SrTiO$_3$(100) (Pm-3m) with a MgO(100) (Fm-3m) overlayer was studied in r2SCAN+rVV10, where its W$_{sep}$ equals 1.06 J m-2, its minimum distance across the interface d$_{min}$ equals 2.06 Å and its interface dipole Δ equals -1.02 eV.